Ruddlesden-Popper O₄Sr₂Ti was studied in r2SCAN+rVV10, where its mean effective mass ratio max(m_e*, m_h*)/min(m_e*, m_h*) equals 2.55. AsTe (R3̄m, rhombohedral) was studied in r2SCAN+rVV10, where its mean atomic volume equals 25.3 Å³/atom. Within r2SCAN+rVV10, CdCl2 (R-3m) is found to have a density of 4.11 g/cm^3, a formation energy ΔE_cp relative to the most competing phases of -135 meV/atom and a crystal binding energy relative to isolated atoms of 2.75 eV/atom. When CdCl2 (R-3m) is measured, the density is 4.05 g/cm³ (hexagonal) and the cohesive energy is 2.53 eV per atom. H₄LiPd₃ (Pm3̄m, cubic) was studied in DFT (PBEsol), where its formation enthalpy equals -0.31 eV/atom. AlCsH₄ (I4₁/amd, tetragonal) was studied in r2SCAN meta-GGA, where its highest Γ-point phonon frequency without LO–TO splitting equals 1822 cm-1. Within r2SCAN meta-GGA, ordered Rb₀.₇₅Na₀.₂₅Ge (Cc, monoclinic) is found to have a mean atomic volume of 34.8 Å³/atom. C₂HfN₄ (C2/m, monoclinic) was studied in r2SCAN+D4, where its static dielectric constant κ equals 14.7. BeSn2F6 (C2) was studied in r2SCAN+rVV10 (remark: without LO-TO splitting), where its ω_max(Γ) equals 823 cm-1. Within HSE06 hybrid DFT, KP₂PdRb (Cmcm, orthorhombic) is found to have a theoretical smallest valence-to-conduction band separation at the same k-point of 1.99 eV. C₄HgSr (P6/mmm, hexagonal) was studied in r2SCAN+rVV10, where its density equals 5.96 g/cm^3, its formation energy ΔE_cp relative to the most competing phases equals -22 meV/atom, its crystal binding energy relative to isolated atoms equals 5.81 eV/atom and its density of states at the Fermi level equals 0.27 per eV per atom. Sr2GaNbO6 (I4/m) was studied in r2SCAN, of the electrons alone, at long wavelengths, where its index of refraction (n) equals 2.097 and its birefringence magnitude equals 0.008. Within r2SCAN meta-GGA, C₂CdN₂O₂ (P3̄m1, trigonal) is found to have an ε_inf of 2.67. Br₅InPb₂ (I4/mcm, tetragonal) was studied in HSE06+D3, where its formation enthalpy equals -0.92 eV/atom. Within HSE06 hybrid DFT, GePb₃S₄ (Pm3̄m, cubic) is found to have a theoretical band-gap energy of 0.34 eV. Within Boltzmann equation in PET-MAD, on a structure that the potential relaxed and DFT didn't, wolframite InTaO4 (P2/c) (temperature: 300) is found to have a mean lattice thermal conductivity κ_L at 300 K (BTE, machine learning potential) of 12.48 W/mK, a lattice thermal conductivity (LTC) along the highest-LTC direction, MLFF-based BTE, 300 K of 17.00 W/mK, a lowest directional lattice thermal conductivity at 300 K from the Boltzmann transport equation with a machine-learning interatomic potential of 8.79 W/mK, a max/min LTC anisotropy at 300 K (MLIP-BTE) of 1.94, an isotopically pure mean κ_L at 300 K (MLIP, BTE) of 12.49 W/mK and a MLIP-BTE average phonon linewidth normalized by frequency at 300 K of 1.5 %. Al₈C₃N₄ (R3̄m, rhombohedral) was studied in r2SCAN meta-GGA, where its magnetic moment per atom equals 0.00 μB per atom. H₄Si₅ (Imm2, orthorhombic) was studied in r2SCAN meta-GGA, where its effective mass of electrons equals 0.35 m_0. AsK₂SbSn₂ (Pmc2₁, orthorhombic) was studied in r2SCAN meta-GGA, where its density equals 4.15 g/cm^3, its formation energy ΔE_cp relative to the most competing phases equals 12 meV/atom and its crystal binding energy relative to isolated atoms equals 2.73 eV/atom. Pd₃Te₂ (R32, rhombohedral) was studied in r2SCAN meta-GGA, where its α_sol (flat surface) equals 41 %, its localised surface plasmon Q factor (−ε_1/ε_2) for 633 nm light equals 0.25, its power reflection coefficient at 633 nm equals 55 % and its T_vis (daylight, 10 nm thick film) equals 29 %. Within r2SCAN, of the electrons alone, at long wavelengths, KCd(CO3)F (P-6m2) is found to have an index of refraction (n) of 1.621 and a birefringence magnitude of 0.145. Within r2SCAN+rVV10, Mg5TaO3N3 (C2/m) is found to have a mean atomic volume of 9.8 Å³/atom. GaMg₃ (Pm3̄m, cubic) was studied in DFT (PBEsol), where its ω_ln equals 13.5 meV, its clean-limit London penetration depth equals 30 nm, its clean-limit coherence length equals 1411 nm and its electron–phonon coupling constant times mean square phonon energy equals 142 meV². F₂GeLa₂ (P3̄m1, trigonal) was studied in r2SCAN+rVV10, where its density equals 5.82 g/cm^3 and its crystal binding energy relative to isolated atoms equals 5.66 eV/atom. Within r2SCAN meta-GGA, cubic H₃La is found to have a density of 5.42 g/cm^3 and a formation energy ΔE_cp relative to the most competing phases of 6 meV/atom. In the lab, it shows a density of 5.26 g/cm³. GeSc (Cmcm, orthorhombic) was studied in r2SCAN meta-GGA, where its formation enthalpy equals -0.90 eV/atom. LaNiBH (P4/nmm) was studied in r2SCAN+rVV10, where its density equals 6.40 g/cm^3, its formation energy ΔE_cp relative to the most competing phases equals 83 meV/atom, its crystal binding energy relative to isolated atoms equals 4.95 eV/atom and its density of states at the Fermi level equals 0.60 per eV per atom. O₂Rb₆Te (P3̄1m, trigonal) was studied in HSE06 hybrid DFT, where its theoretical smallest valence-to-conduction band separation at the same k-point equals 1.93 eV. AsCsO₂ (Ima2, orthorhombic) was studied in r2SCAN+rVV10, where its formation enthalpy equals -1.60 eV/atom. CaIn₂P₂ (P6₃/mmc, hexagonal) was studied in r2SCAN+rVV10, where its m_h* along the heaviest direction equals 0.80 m_0, its vertical energy spacing from the valence band edge to the next band below equals 1.00 eV, its closest approach in energy of the next band to the lowest conduction band in the vicinity of the CBM equals 0.11 eV, its minimum splitting between the top two valence bands near the VBM equals 0.90 eV, its max(⟨m_e*⟩, ⟨m_h*⟩) equals 0.30 m_0 and its e–h directional contrast equals 6.0. Within r2SCAN meta-GGA, Ir₃Mg (Imm2, orthorhombic) is found to have a density of 17.34 g/cm^3, a formation energy ΔE_cp relative to the most competing phases of -42 meV/atom, a crystal binding energy relative to isolated atoms of 6.05 eV/atom and a density of states at the Fermi level of 0.43 per eV per atom. Within r2SCAN meta-GGA, LaY6Ni (P-3m1) is found to have a formation enthalpy of -0.04 eV/atom. Within HSE06 hybrid DFT, O₈P₂PbZr (I4̄m2, tetragonal) is found to have a theoretical smallest valence-to-conduction band separation at the same k-point of 2.92 eV.